DFT results

At the SCAN level, MgPbSSe (space group P-6m2, No. 187) ((0001) biaxial strain, ε = -0.8%) shows a strain-induced change in total energy of 1.700 meV/atom and a mean biaxial stress (tension positive) of -0.919 GPa. According to r2SCAN+D3(BJ), ScInTe3 (space group Cmc21, No. 36) (under uniaxial strain of -4.5% in the [100] direction) has a strain-induced change in total energy of 12.65 meV/atom and a uniaxial normal stress (compression negative) of -2.781 GPa. At the WC level, Hg3BiI3 (space group Pm, No. 6) (under uniaxial strain of -3% in the [010] direction) shows a strain-induced change in total energy of 2.008 meV/atom and a uniaxial normal stress (compression negative) of -0.538 GPa. At the DFT (r2SCAN) level, TlSe-type InGaTe2 (under uniaxial strain of +2% in the [100] direction) shows a strain-induced change in total energy of 0.947 meV/atom and a uniaxial normal stress (compression negative) of 0.519 GPa. According to SevenNet-l3i5 (machine-learned potential), C14 TaCo2 (space group P63/mmc, No. 194) (under uniaxial strain of +1.5% in the [11-20] direction) has a strain-induced change in total energy of 1.819 meV/atom and a uniaxial normal stress (compression negative) of 3.056 GPa. According to HSE06+D3(BJ), C7H11NO5 (space group P-1, No. 2) (under uniaxial strain of -2% in the [010] direction) (remark: doubtful: the cell may not be fully relaxed) has a strain-induced change in total energy of 0.097 meV/atom. At the DFT-PBEsol level, Y7Ni2TeSe (space group Imm2, No. 44) (under uniaxial strain of +1% in the [001] direction) shows a strain-induced change in total energy of 0.548 meV/atom and a uniaxial normal stress (compression negative) of 0.670 GPa. According to AM05, wurtzite cadmium oxide (under uniaxial strain of +1% in the [11-20] direction) has a strain-induced change in total energy of 0.182 meV/atom and a uniaxial normal stress (compression negative) of 0.362 GPa. According to PET-OMat-S+D3(BJ) (machine-learned potential), Ga5Al3Se7S (space group P3m1) (+3% shear strain between [11-20] and [0001]) has a strain-induced change in total energy of 0.531 meV/atom and a shear stress τ of 0.224 GPa. According to DFT (r2SCAN), alpha-strontium metasilicate (+2.4% uniaxial deformation along [010], cell otherwise fixed) has a strain-induced change in total energy of 2.593 meV/atom and a uniaxial normal stress (compression negative) of 2.610 GPa. According to MEAM (force field), PtNi7 (space group P-6m2) (+1.5% uniaxial strain along [11-20]) has a strain-induced change in total energy of 1.548 meV/atom and a uniaxial normal stress (compression negative) of 2.731 GPa. According to GAM, La5PSb4 (space group I4/mmm, No. 139) (+3.6% (001) biaxial strain, out-of-plane dimension fixed) has a strain-induced change in total energy of 23.17 meV/atom and a mean biaxial stress (tension positive) of 3.276 GPa.